Simulation summary

- gas-phase dissociation pyridine → C5H4N (SMILES [c]1ccncc1) + H: PBE0-D3(BJ)//ωB97X-D3(BJ) (remark: not checked against measurements) bond dissociation energy at 0 K 4.62 eV
- gas-phase dissociation MnCp → Mn + Cp: PBE0-D3(BJ)//ωB97X-D3(BJ) (remark: not checked against measurements) bond dissociation energy at 0 K 2.59 eV
- gas-phase dissociation AlBr3(PMe3) → AlBr3 + PMe3: B2GP-PLYP-D3(BJ)//ωB97X-D3(BJ) (remark: not checked against measurements) bond dissociation energy at 0 K 1.69 eV
- gas-phase dissociation Hdmae → (CH3)2NCH2CH2 + OH, parent molecule: 2-dimethylaminoethanol: r2SCAN-D4//ωB97X-D3(BJ) (remark: not checked against measurements) bond dissociation energy at 0 K 3.78 eV
- the gas-phase dissociation AsOBr → AsO + Br: ωB97M-V//ωB97X-D3(BJ) (remark: not checked against measurements) bond dissociation energy at 0 K 2.76 eV
- gas-phase dissociation Ta(NtBu)(NEtMe) → Ta(NtBu) + NEtMe: r2SCAN-D4//ωB97X-D3(BJ) (remark: not checked against measurements) bond dissociation energy at 0 K 3.74 eV
- gas-phase dissociation Ta(O)H(OiPr)2 → TaH(OiPr)2 + O: r2SCAN-D4//ωB97X-D3(BJ) (remark: not checked against measurements; a ground state's spin is unsure) bond dissociation energy at 0 K 8.53 eV
- reaction RuClBr(g) → RuBr(g) + Cl(g): ωB97M-V//ωB97X-D3(BJ) (remark: not checked against measurements) bond dissociation energy at 0 K 3.73 eV
- reaction PH₂Br(g) → PH₂(g) + Br(g): B2GP-PLYP-D3(BJ)//ωB97X-D3(BJ) (remark: not checked against measurements) bond dissociation energy at 0 K 2.64 eV
- the gas-phase dissociation InMe2(CF3) → InMe(CF3) + CH3: r2SCAN-D4//ωB97X-D3(BJ) (remark: not checked against measurements) bond dissociation energy at 0 K 2.42 eV
- the gas-phase dissociation HfO(OH) → Hf(OH) + O: ωB97M-V//ωB97X-D3(BJ) (remark: not checked against measurements) bond dissociation energy at 0 K 7.16 eV
- the gas-phase dissociation SiH3(dmae) → SiH2(dmae) + H, dmae: 2-dimethylaminoethoxo: PBE0-D3(BJ)//ωB97X-D3(BJ) (remark: not checked against measurements) bond dissociation energy at 0 K 3.61 eV
- gas-phase dissociation InEt2Cl → InEtCl + C2H5: B2GP-PLYP-D3(BJ)//ωB97X-D3(BJ) (remark: not checked against measurements) bond dissociation energy at 0 K 2.32 eV
- reaction CCl₂I₂(g) → CCl₂I(g) + I(g): PBE0-D3(BJ)//ωB97X-D3(BJ) (remark: not checked against measurements) bond dissociation energy at 0 K 1.51 eV
- gas-phase dissociation Ta(SiMe3)Cl4 → Ta(SiMe3)Cl3 + Cl: r2SCAN-D4//ωB97X-D3(BJ) (remark: not checked against measurements) bond dissociation energy at 0 K 4.02 eV
- the gas-phase dissociation SiH3(NCO) → SiH3 + NCO: r2SCAN-D4//ωB97X-D3(BJ) (remark: not checked against measurements) bond dissociation energy at 0 K 4.74 eV